When BaRuPoO₆ (P312) is calculated with r2SCAN, the shortest Ru–O bond length is 1.95 Å, the shortest Po–O bond length is 2.14 Å and the shortest Ba–O bond length is 2.70 Å.
We ran r2SCAN on YSc₃(BO₃)₄ (P1̄) and found that its shortest B–O bond length is 1.37 Å, its shortest Sc–O bond length is 2.07 Å and its shortest Y–O bond length is 2.26 Å.
When Ni3Ir2Pt2 (C2/m) is calculated with r2SCAN, the shortest Ni–Pt bond length is 2.51 Å and the shortest Ni–Ir bond length is 2.62 Å.
When Fr₂CuF₈ (I4/mmm) is calculated with r2SCAN, the shortest F–F distance is 1.43 Å, the shortest Cu–F bond length is 1.78 Å and the shortest Fr–F bond length is 3.24 Å.